compound, symmetry, system, theory, result
K2NiP2, #63, -, hybrid DFT (HSE06), theoretical bandgap 1.8 eV
orthorhombic CaBr2, -, temperature: 300, r2SCAN+rVV10, "largest principal value of the r2SCAN BTE lattice thermal conductivity tensor at room temperature 1.72 W/mK; κ_L (avg., isotopically pure, 300 K, r2SCAN-BTE) 1.58 W/mK; 4-phonon to total scattering rate ratio for heat-carrying modes (phonon BTE, r2SCAN, 300 K) 23 %; Λ at κ_cum/κ_L = 0.5 (r2SCAN phonon BTE, 300 K) 7.1 nm"
TlOCl, Pmmn, -, DFT (r2SCAN), largest principal effective mass of holes 21.32 m_e; separation ΔE between the top valence band and the next lower band at the hole band edge 0.00 eV; smallest splitting between the lowest and next conduction bands near the conduction band minimum 2.33 eV; minimum splitting between the top two valence bands near the VBM 0.00 eV; abs(E_c↑ − E_c↓) 0.00 eV; abs(E_v↑ − E_v↓) 0.00 eV
Ca4Mg3H14, #189, -, hybrid DFT (HSE06), theoretical bandgap 4.2 eV